Computed values

crystal, case, method, remark, log10 of the desorption rate constant in s⁻¹ at 200 °C, log10 of the desorption rate constant in s⁻¹ at 300 °C, log10 of the desorption rate constant in s⁻¹ at 400 °C
Al(C₂H₅)₂Cl on the Al-terminated (001) surface of θ-phase CuAl₂, -, detailed balance with unit sticking on r2SCAN+rVV10//rev-vdW-DF2, the same calculation in rev-vdW-DF2 missed its lab check on binding energies, 1.1, 3.9, 5.9
HF on the Al-terminated (110) surface of Al₃Ta, -, detailed balance with unit sticking on optB88-vdW//rev-vdW-DF2, the same calculation in rev-vdW-DF2 missed its lab check on binding energies, 10.7, 11.2, 11.5
adsorbed Al(CH₃CH(CH₂)CH₃)Cl₂ on the mixed Al–Ni-terminated (110) facet of NiAl, -, detailed balance with unit sticking on r2SCAN+rVV10//rev-vdW-DF2, the same calculation in rev-vdW-DF2 missed its lab check on binding energies, -1.9, 1.6, 4.0
c-CH(CH₂CH₃)CH₂CH₂CH₂CH₂/Ir(111), -, detailed balance with unit sticking on rev-vdW-DF2, this method missed its lab check on binding energies, 7.6, 9.3, 10.4
CH₃NCH₂(ads) on the mixed Si–Ti termination of C54-TiSi₂(131) (unit cell edges a < b < c), -, detailed balance with unit sticking on r2SCAN+rVV10//rev-vdW-DF2, the same calculation in rev-vdW-DF2 missed its lab check on binding energies, -6.3, -2.0, 0.9
CH₃CN/CoAl(110) with mixed Al/Co termination, -, detailed balance with unit sticking on optB88-vdW//rev-vdW-DF2, the same calculation in rev-vdW-DF2 missed its lab check on binding energies, -4.2, -0.5, 2.1
CH₃CCH on the Si-terminated (101̄2) surface of TaSi₂, -, detailed balance with unit sticking on rev-vdW-DF2, this method missed its lab check on binding energies, -8.1, -3.6, -0.5
Si-terminated CoSi₂(111) with an adsorbed I atom, -, detailed balance with unit sticking on optB88-vdW//rev-vdW-DF2, the same calculation in rev-vdW-DF2 missed its lab check on binding energies, -11.9, -7.4, -4.3
AlF₃/IrAl(110) with mixed Al/Ir termination, -, detailed balance with unit sticking on rev-vdW-DF2, this method missed its lab check on binding energies, -5.6, -1.7, 1.0
CH₂NH(ads) on Co(0001), -, detailed balance with unit sticking on optB88-vdW//rev-vdW-DF2, the same calculation in rev-vdW-DF2 missed its lab check on binding energies, 3.0, 5.5, 7.2
CH₃(ads) on Mo(110), -, detailed balance with unit sticking on optB88-vdW//rev-vdW-DF2, the same calculation in rev-vdW-DF2 missed its lab check on binding energies, -10.0, -5.3, -2.1
Sc(acac)3 adsorbed on Sc/Si-terminated ScSi(010) (axes c < a < b), acac: acetylacetonate, detailed balance with unit sticking on r2SCAN+rVV10//rev-vdW-DF2, the same calculation in rev-vdW-DF2 missed its lab check on binding energies; the program warned about an electronic state, -38.0, -27.4, -20.1
SiClI₃/CoSi(100) with mixed Co/Si termination, -, detailed balance with unit sticking on RPBE//rev-vdW-DF2, the same calculation in rev-vdW-DF2 missed its lab check on binding energies; an adsorbate has partly split, 4.7, 6.9, 8.3
C₆H₆ adsorbate on the mixed molybdenum/nitrogen termination of beta-Mo₂N(001), -, detailed balance with unit sticking on RPBE//rev-vdW-DF2, the same calculation in rev-vdW-DF2 missed its lab check on binding energies, 7.5, 9.2, 10.3
MoCl₃ on the Mo/Si-terminated (110) surface of tetragonal MoSi₂, -, detailed balance with unit sticking on RPBE//rev-vdW-DF2, the same calculation in rev-vdW-DF2 missed its lab check on binding energies, -14.0, -8.4, -4.6
"RhF₄ adsorbed at the Si-terminated (011) face of MnP-structured RhSi, with axes b < a < c", -, detailed balance with unit sticking on r2SCAN+rVV10//rev-vdW-DF2, the same calculation in rev-vdW-DF2 missed its lab check on binding energies, -49.0, -37.4, -29.2
TaBr₃ adsorbed on the nitrogen-terminated (101̄1) face of epsilon-phase TaN, -, detailed balance with unit sticking on RPBE//rev-vdW-DF2, the same calculation in rev-vdW-DF2 missed its lab check on binding energies, -23.9, -16.4, -11.2
Si₂Cl₆/Ti₅Si₃(0001) with mixed Si/Ti termination, -, detailed balance with unit sticking on rev-vdW-DF2, "this method missed its lab check on binding energies; the program warned about an electronic state; some starts fell apart, so it may be short-lived", 5.7, 7.7, 9.0
SiI₃CH₂CHCH₂ adsorbed on Si-terminated IrSi(011) (axes b < a < c), -, detailed balance with unit sticking on rev-vdW-DF2, this method missed its lab check on binding energies, 3.7, 6.6, 8.5
cyclo[CH2CH2CH2CH2CH2CH2CH2CH2] adsorbed on Si-terminated PtSi(011) (axes b < a < c), -, detailed balance with unit sticking on rev-vdW-DF2, this method missed its lab check on binding energies, 10.7, 11.6, 12.2
Ru(CO)₄ on the Al-terminated (100) surface of RuAl, -, detailed balance with unit sticking on optB88-vdW//rev-vdW-DF2, the same calculation in rev-vdW-DF2 missed its lab check on binding energies, -14.9, -9.3, -5.4
SiI4 adsorbed on Si-terminated tetragonal WSi2(112), -, detailed balance with unit sticking on rev-vdW-DF2, "this method missed its lab check on binding energies; a pose with a barely broken bond is lower; some starts fell apart, so it may be short-lived", 9.0, 10.3, 11.2
RhCl₃(ads) on Rh(211), -, detailed balance with unit sticking on RPBE//rev-vdW-DF2, "the same calculation in rev-vdW-DF2 missed its lab check on binding energies; some starts fell apart, so it may be short-lived", -26.3, -18.6, -13.2
MoOCl₃ on the Si-terminated (110) surface of Mo₃Si, -, detailed balance with unit sticking on RPBE//rev-vdW-DF2, the same calculation in rev-vdW-DF2 missed its lab check on binding energies, 8.0, 10.0, 11.4